Calculated properties

H-terminated Ge(100)-(2×1) with one H per dimer atom, reaction Ge-H* + SiH2(NEt2)2 → Ge-NEt2* + SiH3(NEt2) (ligand's swap with surface hydrogen), 1.28 nm² simulation cell | ωB97M-V//r²SCAN+rVV10 (remark: not checked against measurements) | pre-reaction adsorption energy, negative when bound: -0.78 eV | reaction energy ΔE, separated reactants → separated products: 0.50 eV | energy of the adsorbed products relative to the separated reactants, before desorption: -0.09 eV | energy of desorption of the gaseous product: 0.60 eV
α-cristobalite SiO2(101) with 4.9 single silanols per nm², reaction O-Co(EtCp)* + H2O → O-Co(OH)* + EtCpH (co-reactant's ligand exchange; following O-H* + Co(EtCp)2 → O-Co(EtCp)* + EtCpH; the grafted Co is bonded to one O and one OH of the surface), 1.63 nm² cell | r²SCAN+rVV10 (remark: not checked against measurements; its electronic state is in doubt) | pre-reaction adsorption energy, negative when bound: -0.82 eV
clean Si(111)-2×2 with adatoms, reaction GeH3Cl(g) → GeH3* + Cl* (dissociative adsorption; GeH3 goes to the Si rest atom and Cl to the Si adatom) at an adatom and the nearest rest atom (bare Si and bare Si), 1.54 nm² cell | r²SCAN+rVV10 (remark: not checked against measurements) | pre-reaction adsorption energy, negative when bound: -0.33 eV | reaction energy relative to the separated reactants: -2.51 eV